Crystal & Space group & Case & experiment & Method & Remark & Electron effective mass m* [m₀] \\
\hline
lithium gold bromide (LiAuBr$_{2}$) & R-3m, #166 & - & - & r²SCAN+D3(BJ) & - & 0.45 \\
magnesium cadmium zinc sulfide (Mg$_{2}$Cd$_{2}$Zn$_{3}$S$_{7}$) & Cm, #8 & - & - & GGA-PBEsol & - & 0.18 \\
Sr$_{2}$CN$_{2}$F$_{2}$ & P-3m1, #164 & - & - & optB86b-vdW & - & 0.62 \\
Cs$_{2}$TeCl$_{4}$Br$_{2}$ & I4/mmm, #139 & - & - & r²SCAN & - & 0.58 \\
cubic potassium metatantalate & - & +1% biaxial (110) strain at constant perpendicular cell length & unstrained KTaO3 (perovskite, Pm-3m): electron mass = 0.8 m_e (density-of-states, Seebeck coefficient) & HSE06 & - & 0.41 \\
ordered In$_{0.5}$Al$_{0.5}$BN$_{2}$ & I-42m, #121 & - & - & WC & - & 0.34 \\
GaAlBP$_{3}$ & Cm, #8 & - & - & SCAN & - & 0.36 \\
magnesium zinc oxide (Mg$_{2}$ZnO$_{3}$) & I4/mmm, #139 & +0.5% biaxial strain parallel to (100) & - & LDA & - & 0.29 \\
calcium cadmium oxide (Ca$_{2}$CdO$_{3}$) & P-3m1, #164 & - & - & PBEsol+D3(BJ) & - & 0.38 \\
hexagonal triberyllium dinitride & - & - & - & optB88-vdW & - & 0.36 \\
silver metasilicate (Ag$_{2}$SiO$_{3}$) & P2$_{1}$2$_{1}$2$_{1}$, #19 & +1.6% uniaxial deformation along [010] & - & r²SCAN & - & 0.50 \\
Mg$_{3}$Zn$_{3}$S$_{2}$Se$_{4}$ & P3m1, #156 & at 1 gigapascals & - & r²SCAN & - & 0.19 \\
ordered Ba$_{1.5}$Ca$_{0.5}$HfS$_{4}$ & P-3m1, #164 & - & - & HSE06 & - & 0.44 \\
rubidium lithium cadmium selenide (RbLiCdSe$_{2}$) & I-4m2, #119 & - & - & GGA-PBEsol & - & 0.17 \\
scandium gallium aluminum phosphide (Sc$_{3}$Ga$_{2}$Al$_{3}$P$_{8}$) & Cmm2, #35 & +0.8% biaxial strain parallel to (001) & - & LDA & - & 0.32 \\
ordered AlP$_{0.25}$As$_{0.25}$Sb$_{0.5}$ & Cm, #8 & - & - & r²SCAN & - & 0.34 \\
Na2ThSb2 & P-3m1 & +0.75% shear strain between [1-100] and [11-20] & - & HISS & doubtful & 0.58 \\
C$_{6}$H$_{2}$B$_{2}$Cl$_{2}$O$_{4}$ & P-1, #2 & at 6 gigapascals & - & r²SCAN+D3(BJ) & - & 1.19 \\
tin(IV) oxide (SnO$_{2}$) & Pbca, #61 & - & SnO2 (P42/mnm): electron mass = 0.3 m_e (density-of-states) & LDA & - & 0.17 \\
C8H9ClN2O3 & P-1 & - & - & HSE03+SOC & doubtful & 5.25 \\
sodium silver rhodium chloride (Na$_{2}$AgRhCl$_{6}$) & Fm-3m, #225 & - & - & GGA-PBEsol & - & 0.41 \\
sodium scandium oxide (NaScO$_{2}$) & R-3m, #166 & - & - & PBEsol+U & - & 0.46 \\
GeSe2 & P41212 & - & - & PBEsol+D3(BJ) & - & 0.61 \\
HfSi$_{3}$C$_{4}$ & P-43m, #215 & 50% unlike-species pairs, Imm2 ordering & - & GGA-PBEsol & - & 0.36 \\